Simulation summary

| formula | space group | case | functional | remark | E$_{surf}$ [J/m2] |
|---|---|---|---|---|---|
| HgTiN2 | P3m1 | (11-20) surface, 6.9 Å film | LDA | doubtful: it includes the strain energy of another functional's geometry | 1.18 |
| monoclinic hafnium dioxide | - | (001)-oriented surface, 10.3 Å thick film | MACE-MPA-0 (machine-learned potential) | - | 1.19 |
| hexagonal Hf$_5$Zr intermetallic | P$\bar{6}$m2, No. 187 | (11$\bar{2}$0)-oriented surface, 9.5 Å thick film | r2SCAN | doubtful: it includes the strain energy of another functional's geometry | 1.93 |
| half-Heusler TiCoSb | F-43m | (110) surface, 6.2 Å film | PET-OMat-S (machine-learned potential) | - | 1.73 |
| tetragonal CuBi$_2$ intermetallic | I4/mcm, No. 140 | (101)-oriented surface, 8.8 Å thick film | LDA | doubtful: it includes the strain energy of another functional's geometry | 0.44 |
| tetragonal Co$_2$NiAl intermetallic | I4/mmm, No. 139 | (100)-oriented surface, 3.6 Å thick film | PET-OMat-S (machine-learned potential) | - | 2.16 |
| hexagonal Mn$_3$Ir intermetallic | P6$_3$/mmc, No. 194 | (10$\bar{1}$0)-oriented surface, 13.4 Å thick film | PBEsol | doubtful: it includes the strain energy of another functional's geometry | 3.14 |
| orthorhombic GeMoSi$_3$W | Amm2, No. 38 | (010)-oriented surface, 4.6 Å thick film | PBEsol | - | 2.28 |